DFT results

According to DFT-PBEsol, Au4 Cu3 [#139] (remark: without LO-TO splitting) has a maximum zone-center phonon frequency (no LO-TO splitting) of 218 1/cm.
According to MACE-MPA-0 (machine-learned potential), C1 N2 Nb2 Ti1 [#139] (remark: without LO-TO splitting) has a maximum zone-center phonon frequency (no LO-TO splitting) of 611 1/cm.
According to DFT-PBEsol, Co1 Fe2 Mn2 [#166] (remark: without LO-TO splitting) has a maximum zone-center phonon frequency (no LO-TO splitting) of 302 1/cm.
At the DFT-PBEsol level, Al4 In1 Rh5 [#123] (remark: without LO-TO splitting) shows a maximum zone-center phonon frequency (no LO-TO splitting) of 404 1/cm.
At the PET-OMAD-S (machine-learned potential) level, Cd1 Se4 Sn3 [#166] (remark: without LO-TO splitting) shows a maximum zone-center phonon frequency (no LO-TO splitting) of 155 1/cm.
According to PET-OMat-S (machine-learned potential), Cu3 Ni4 Zn1 [#139] (remark: without LO-TO splitting) has a maximum zone-center phonon frequency (no LO-TO splitting) of 260 1/cm.
At the DFT-PBEsol level, MoNi2Si2 [P4/mbm] (remark: without LO-TO splitting) shows a maximum zone-center phonon frequency (no LO-TO splitting) of 442 1/cm.
At the MACE-MPA-0 (machine-learned potential) level, Ag1 Co3 [#187] (remark: without LO-TO splitting) shows a maximum zone-center phonon frequency (no LO-TO splitting) of 229 1/cm.
According to MACE-MPA-0 (machine-learned potential), Mg2Ni4C [I41/amd] (remark: without LO-TO splitting) has a maximum zone-center phonon frequency (no LO-TO splitting) of 532 1/cm.
At the SevenNet-0 (machine-learned potential) level, In5 P4 Sb1 [#8] (remark: without LO-TO splitting) shows a maximum zone-center phonon frequency (no LO-TO splitting) of 317 1/cm.
According to EAM (force field), Co2 Ti3 W1 [#123] (remark: without LO-TO splitting) has a maximum zone-center phonon frequency (no LO-TO splitting) of 266 1/cm.
According to PET-OMAD-S (machine-learned potential), Ba1 Ca2 Mg1 [#123] (remark: without LO-TO splitting) has a maximum zone-center phonon frequency (no LO-TO splitting) of 180 1/cm.